DFT results

Within r2SCAN+rVV10, Ag3SiSe4 in Pmn21 is found to have an average Bader volume of Ag of 21.0 Å^3, an average Bader volume of Si of 8.6 Å^3 and an average Bader volume of Se of 29.5 Å^3.
CsCu3MnSe4 in P21/m was studied in r2SCAN meta-GGA, where its average Bader volume of Cs equals 38.8 Å^3, its average Bader volume of Cu equals 13.7 Å^3, its average Bader volume of Mn equals 12.7 Å^3 and its average Bader volume of Se equals 32.0 Å^3.
Within r2SCAN meta-GGA, TaW2Mo5 in I4/mmm is found to have an average Bader volume of Ta of 14.4 Å^3, an average Bader volume of W of 17.1 Å^3 and an average Bader volume of Mo of 15.8 Å^3.
Within r2SCAN meta-GGA, V3Zn4 in P21/m is found to have an average Bader volume of V of 12.6 Å^3 and an average Bader volume of Zn of 14.9 Å^3.